DFT results

atomic H adsorbed on α-cristobalite SiO2(101) with 4.9 Si-H per nm² (θ = 0.61 nm⁻²) was studied in ωB97M-V//r²SCAN+rVV10 (remark: not checked against measurements; at best metastable, as a reacted form is lower in r2SCAN+rVV10), where its adsorption energy (negative if bound) equals 0.03 eV and its adsorption energy (against half a free H2 molecule) equals 2.38 eV.